First-principles data

Task: estimate the RPA@r2SCAN result for CaSn2S3 (calcium tin sulfide) in P-3m1, trigonal.
Answer: enthalpy of formation -1.1 eV per atom

Task: estimate the r2SCAN+D3(BJ) result for HgAlSBr in P3m1, trigonal.
Answer: enthalpy of formation -1.0 eV per atom

Task: estimate the WC result for BaFe2O6 (barium iron oxide) in P-31m, trigonal (remark: not the ground state; doubtful: it includes the strain energy of another functional's geometry).
Answer: enthalpy of formation -1.6 eV per atom

Task: estimate the BLYP result for Zr3BN in R-3, rhombohedral (remark: doubtful: it includes the strain energy of another functional's geometry).
Answer: enthalpy of formation -0.9 eV per atom

Q: What does PET-OMat-S (machine-learned potential) give for TiRhP (titanium rhodium phosphide) in F-43m, cubic?
A: The enthalpy of formation is -1.0 eV per atom.

Q: What does DFT (LDA) give for Cs2Pb2O3 in R-3m?
A: The enthalpy of formation is -1.4 eV per atom.

Task: estimate the SCAN result for intermetallic TiNbAl4 in F-43m, cubic.
Answer: enthalpy of formation -0.4 eV per atom

Q: What does rVV10 give for YHSe2 in P2_1/m, monoclinic?
A: The enthalpy of formation is -1.2 eV per atom.

Task: estimate the RPA@r2SCAN result for PtSi2 in Pnnm.
Answer: enthalpy of formation -0.4 eV per atom

Task: estimate the DFT-PBEsol result for ordered InAs0.75Sb0.25 in R3m, rhombohedral.
Answer: enthalpy of formation -0.1 eV per atom

Task: estimate the rMS-RPBEl result for MgAuGaSe3 (magnesium gold gallium selenide) in Cm, monoclinic (remark: doubtful: it includes the strain energy of another functional's geometry).
Answer: enthalpy of formation -0.6 eV per atom

Q: What does DFT-PBEsol give for ZnHfN2 in R-3m?
A: The enthalpy of formation is -1.0 eV per atom.

Task: estimate the DFT-HSE06 result for TaNbWC2 (tantalum niobium tungsten carbide) in P2/m, monoclinic.
Answer: enthalpy of formation -0.5 eV per atom

Q: What does PET-OMat-S (machine-learned potential) give for MoNb2AlC2 (molybdenum niobium aluminum carbide) in P3m1, trigonal?
A: The enthalpy of formation is -0.4 eV per atom.

Task: estimate the DFT-HSE06 result for Y3SbTe2 in Immm, orthorhombic.
Answer: enthalpy of formation -1.5 eV per atom

Q: What does r2SCAN+D3(BJ) give for Mo3S5Te in Cm, monoclinic?
A: The enthalpy of formation is -0.9 eV per atom.